At the hybrid DFT (HSE06) level, the iron-lithium pair (Fe$_{\mathrm{Ga}}$–Li$_{\mathrm{Ga}}$) in alpha-GaN (in its lowest form at each charge) (remark: the spin is unsure; not checked against measurements) shows a defect level E(0/-1) − E$_v$, hydrostatic strain with ΔV/V₀ = -1.5% of 0.662 eV, a defect level E(0/-1) − E$_v$, hydrostatic strain with ΔV/V₀ = +1.5% of 0.682 eV, a thermodynamic transition level ε(0/-1) relative to the valence band maximum under -2% biaxial strain in the (001) plane of 0.595 eV, a thermodynamic transition level ε(0/-1) relative to the valence band maximum under +2% biaxial strain in the (001) plane of 0.630 eV, a CTL (0/-1) from the valence band edge at -1% strain, [100] uniaxial loading, most favourable orientation of 0.621 eV and a CTL (0/-1) from the valence band edge at +1% strain, [100] uniaxial loading, most favourable orientation of 0.653 eV.
According to hybrid DFT (HSE06), the gallium-magnesium pair (Ga$_{\mathrm{Si}}$–Mg$_{\mathrm{Si}}$) in 4H-SiC (P6$_3$mc, No. 186) (in its lowest form at each charge) (remark: the spin is unsure; the pair may not be bound; its two charges lie on unlike sites or axes; not checked against measurements) has a defect level E(-1/-2) − E$_v$, hydrostatic strain with ΔV/V₀ = -1.5% of 1.190 eV, a defect level E(-1/-2) − E$_v$, hydrostatic strain with ΔV/V₀ = +1.5% of 1.166 eV, a thermodynamic transition level ε(-1/-2) relative to the valence band maximum under -2% biaxial strain in the (001) plane of 1.316 eV, a thermodynamic transition level ε(-1/-2) relative to the valence band maximum under +2% biaxial strain in the (001) plane of 0.962 eV, a CTL (-1/-2) from the valence band edge at -1% strain, [100] uniaxial loading, most favourable orientation of 1.159 eV and a CTL (-1/-2) from the valence band edge at +1% strain, [100] uniaxial loading, most favourable orientation of 1.120 eV.